Computed values

According to HSE06, cubic gallium(III) nitride (+1.6% strain along [110], no Poisson relaxation) has a computed energy gap of 2.90 eV. When unstrained GaN (zincblende, F-43m) is measured, the band gap is 3.3 eV (low temperature).
According to HSE06, RbKOsO2F4 (Cm) (under 4 GPa) has a computed energy gap of 3.20 eV.